First-principles data

Q: What does r2SCAN meta-GGA give for NiWP8 in P-31c?
A: The imaginary part of the interband dielectric function at 3 eV is 18 and the imaginary part of the interband dielectric function at 5 eV is 17.

Task: estimate the r2SCAN meta-GGA result for Co3YSi2 in Imma.
Answer: imaginary part of the interband dielectric function at 0.5 eV 61, imaginary part of the interband dielectric function at 0.75 eV 40, imaginary part of the interband dielectric function at 1 eV 32, imaginary part of the interband dielectric function at 1.25 eV 29, imaginary part of the interband dielectric function at 1.5 eV 25 and imaginary part of the interband dielectric function at 2 eV 17